DFT results

Calculations on (21-31) twin in hcp Ru doped with Zn at the boundary (one solute atom per 0.93 nm²) with DFT (r2SCAN) (remark: not checked against measurements; the host has moments that may be an artifact) yield a free-surface segregation energy from a substitutional site in bulk Ru (negative if bound) (solute at its most stable site on either fracture surface) of -1.89 eV.

Calculations on Cl at the Ru/Ti coincidence interface (Ru(0001) ∥ Ti(0001)) (one solute atom per 1.01 nm², matched at 16:13 surface cells, rotated by 13.9°, Ti strained by 2.2% and 2.2%) with DFT (r2SCAN) (remark: not checked against measurements; an idealized interface, with no sites tried inside the Ti; a lower structure may exist; a lower, rearranged form isn't counted; the conductor would break within itself first) yield a free-surface segregation energy from a substitutional site in bulk Ru (negative if bound) (solute on the Ti fracture surface) of -7.63 eV.

With DFT (r2SCAN), we obtain for sulfur at the coincidence-lattice interface between Ru(0001) and the Si-terminated (111) face of cubic 3C-SiC (one solute atom per 0.76 nm², matched at 4:3 surface cells, rotated by 30°, SiC strained by 1.4% and 1.4%) (remark: not checked against measurements; an idealized interface, with no sites tried inside the SiC) a free-surface segregation energy from a substitutional site in bulk Ru (negative if bound) (solute on the Ru fracture surface) of -4.81 eV.

Calculations on Al at the Ru(0001)/N-terminated WC-type TaN(0001) coincidence interface (one solute atom per 1.01 nm², matched at 16:13 surface cells, rotated by 13.9°, TaN strained by 2.2% and 2.2%) with DFT (r2SCAN) (remark: not checked against measurements; an idealized interface, with no sites tried inside the TaN; the fracture surfaces are metastable) yield a free-surface segregation energy from a substitutional site in bulk Ru (negative if bound) (solute on the Ru fracture surface) of -1.03 eV.

With DFT (r2SCAN), we obtain for tin at the coincidence-lattice interface of ruthenium (0001) with the titanium-terminated (111) face of TiN (one solute atom per 1.01 nm², matched at 16:13 surface cells, rotated by 13.9°, TiN strained by 0.3% and 0.3%) (remark: not checked against measurements; an idealized interface, with no sites tried inside the TiN; the conductor would break within itself first) a free-surface segregation energy from a substitutional site in bulk Ru (negative if bound) (solute on the Ru fracture surface) of -2.49 eV.

Calculations on Mn at the CSL interface of Ru(0001) with two graphene layers (one solute atom per 0.82 nm², matched at 13:16 surface cells, rotated by 13.9°, graphene strained by -1% and -1%) with r2SCAN+rVV10 (remark: not checked against measurements; an idealized interface, with no sites tried inside the graphene) yield a free-surface segregation energy from a substitutional site in bulk Ru (negative if bound) (solute on the graphene fracture surface) of 3.06 eV.